DFT results

Q: What does r²SCAN+rVV10 give for a Pb substitutional on Ga in cubic GaSb (site fraction 1/27)?
A: The calculated HOMO-LUMO gap is 0.000 eV.

Task: estimate the optB88-vdW result for a Cd substitutional on Ga in ordered In₀.₅Ga₀.₅Se (R3m) (site fraction 1/7).
Answer: calculated HOMO-LUMO gap 0.000 eV

Task: estimate the DFT-r2SCAN result for Te substituting for As (site 1 of 2) in Al3AsSb2 (P3m1) (25% Te).
Answer: calculated HOMO-LUMO gap 0.000 eV

Q: What does DFT-PBE give for a Sn substitutional on Bi (next to 3 Sb) in Bi₅Sb₃ (R3m) (10% Sn doping)?
A: The calculated HOMO-LUMO gap is 0.000 eV.

Task: estimate the DFT-PBEsol result for a neutral vacancy on the Si sublattice (site 3 of 3) in ordered Ge₀.₇Si₀.₃ (R3m) (periodic cell with 30 atoms).
Answer: calculated HOMO-LUMO gap 0.000 eV

Q: What does DFT-PBE give for Ga on a lattice site (site 2 of 2) in 4H-Ge (P6₃/mmc) (12.5% Ga doping)?
A: The calculated HOMO-LUMO gap is 0.000 eV.

Task: estimate the PBE+D3 result for In₂AlAs₃ (P3m1).
Answer: calculated HOMO-LUMO gap 0.124 eV

Q: What does DFT (LDA) give for a neutral Te-on-Ge antisite (site 2 of 3) in Ge4STe3 (Cm) (32-atom cell)?
A: The calculated HOMO-LUMO gap is 0.000 eV.

Task: estimate the vdW-DF-cx result for a neutral P vacancy (site 3 of 3) in GaAlPAs (Pmm2) (24-atom cell).
Answer: calculated HOMO-LUMO gap 0.000 eV

Q: What does DFT-PBEsol give for a Fe substitutional on Mn in NaMnSb (P4/nmm) (site fraction 1/8)?
A: The calculated HOMO-LUMO gap is 0.000 eV.

Task: estimate the DFT-PBEsol result for ordered Sn₀.₅Ge₀.₂₅Si₀.₂₅ (P4̄m2).
Answer: calculated HOMO-LUMO gap 0.015 eV

Q: What does r²SCAN+rVV10 give for an I substitutional on Se in ordered Sn₀.₅Ge₀.₅Se₀.₅Te₀.₅ (R3m) (25% I doping)?
A: The calculated HOMO-LUMO gap is 0.000 eV.

Q: What does PBE+D3(BJ) give for Sb substituting for Sn in TiSnS4 (P3m1) (1 in 4) (remark: doubtful: the moment doesn't fit the electron count, so bands are partly filled on this k-mesh)?
A: The calculated HOMO-LUMO gap is 0.000 eV.

Task: estimate the DFT-PBE result for a B substitutional on C (4-fold site) in HfC (P6₃mc) (site fraction 1/16).
Answer: calculated HOMO-LUMO gap 0.000 eV

Q: What does PBE+D3(BJ) give for a Te substitutional on As in ordered InAs₀.₅Sb₀.₅ (P4̄m2) (site fraction 1/8)?
A: The calculated HOMO-LUMO gap is 0.000 eV.

Q: What does DFT-r2SCAN give for SnSi₂Ge₃ (P3m1)?
A: The calculated HOMO-LUMO gap is 0.000 eV.